Computed values

r2SCAN+rVV10//rev-vdW-DF2 run on reaction MoCp(CO)2(NO)* + O* → Mo(cyclo[CCHCHCHCH])(CO)2(NO)* + OH* on Mo(321) (remark: the same calculation in rev-vdW-DF2 missed its lab check) finished: activation barrier with respect to the separately adsorbed reactants = 2.11 eV
RPBE//rev-vdW-DF2 run on reaction CH2CHCHCH2O* + O* → CH2CHCHCHO* + OH* on the Ru(0001) surface finished: activation barrier with respect to the separately adsorbed reactants = 1.68 eV
optB88-vdW//rev-vdW-DF2 run on the reaction cyclo[C(CH2)CHCHCHCH]* + O* → cyclo[C(CH)CHCHCHCH]* + OH* on Rh(211) (remark: the same calculation in rev-vdW-DF2 missed its lab check) finished: activation barrier with respect to the separately adsorbed reactants = 1.28 eV
RPBE//rev-vdW-DF2 run on the reaction CHCH(CH)O* + O* → CHCH(C)O* + OH* on Ir(211) finished: activation barrier with respect to the separately adsorbed reactants = 1.85 eV